Calculated properties

ZnGa₂ON₂ (space group P3m1) / r²SCAN / G-modulus: 86 GPa / Young's modulus E: 223 GPa
GeSiBr (space group P6₃/mmc), (0001) facet / r²SCAN / specific surface energy: 0.03 J m-2
chalcopyrite CuBTe₂, carriers: holes / full matrix elements in PBEsol, on HSE06's bands / full-matrix-element hole mobility: 4700 cm² V⁻¹ s⁻¹
Sn₄TeSe₇ (space group R3m) / r²SCAN / mass per unit volume: 5.68 g cm⁻³ / formation energy ΔE_cp relative to the most competing phases: 22 meV atom⁻¹ / cohesive energy E_c: 3.12 eV per atom